Computed values

* alpha-MnMoO4-type CrVO4 (space group C2/m): r2SCAN+U with the gap of HSE06, with independent particles extinction coefficient k of the film at 248 nm 0.82, n_film(248 nm) 2.76
* Sn7Ti3O20 (space group Cmmm): r2SCAN with the gap of HSE06, with independent particles extinction coefficient k of the film at 248 nm 0.17, n_film(248 nm) 2.84
* PbZnBa (space group P63/mmc): r2SCAN+rVV10, with independent particles extinction coefficient k of the film at 248 nm 2.17, n_film(248 nm) 1.62
* MgHg12 (space group Im-3): r2SCAN, with independent particles extinction coefficient k of the film at 248 nm 1.94, n_film(248 nm) 0.48
* Mo2Ca3O7 (space group Cmc21): r2SCAN with the gap of HSE06, with independent particles extinction coefficient k of the film at 248 nm 0.42, n_film(248 nm) 2.37
* Zn5Au5Sr2 (space group Pmmm): r2SCAN, with independent particles extinction coefficient k of the film at 248 nm 1.74, n_film(248 nm) 1.55
* LaNiHg (space group Cmcm): r2SCAN, with independent particles extinction coefficient k of the film at 248 nm 2.12, n_film(248 nm) 1.16
* AgHg12 (space group Im-3): r2SCAN, with independent particles extinction coefficient k of the film at 248 nm 1.84, n_film(248 nm) 0.64